1. initially bare Ir(100), after adsorbing 3.4 N per nm², 1.18 nm² cell: rev-vdW-DF2//r2SCAN+rVV10 (remark: a rebuilt layer, which a real surface needn't reach; r2SCAN+rVV10 missed its lab check on level shifts) electronic work function 5.70 eV, work function change upon surface modification -0.11 eV